First-principles data

## monoclinic hafnium oxide, lutetium–copper complex (Lu<sub>Hf</sub>–Cu<sub>i</sub>), charge -1, spin 1/2, about C1 symmetry, nucleus: Hf with 7 O at 2.03 to 2.28 Å, 4.31 Å from the atom with the most spin
HSE06 results
remark: hardly checked against measurements for such a metal; this charge is never the stable one; the orbital term is left out, and may be large; the isotropic part lacks core polarization
smallest-magnitude principal value of the ¹⁷⁷Hf hyperfine tensor: 39.6 MHz
hafnium-177 hyperfine interaction tensor eigenvalue with the middle absolute value: 40.4 MHz
¹⁷⁷Hf A-tensor eigenvalue of largest magnitude: 43.5 MHz